DFT results

## Ga4SiTe4 (space group I-4)
r²SCAN results
density: 5.19 g/cm³
energy above competing phases: 43 meV/atom
cohesive energy: 3.14 eV/atom

## CrH5N2 (space group C2/c)
r²SCAN+rVV10 results
density: 2.21 g/cm³
energy above competing phases: 27 meV/atom
cohesive energy: 3.52 eV/atom

## Ac3AsPm2S3 (space group P3m1)
r²SCAN results
density: 7.09 g/cm³
energy above competing phases: 33 meV/atom
states at Fermi level: 0.45 per eV per atom

## N8Si6Sr (space group Imm2)
r²SCAN results
density: 3.47 g/cm³
cohesive energy: 5.84 eV/atom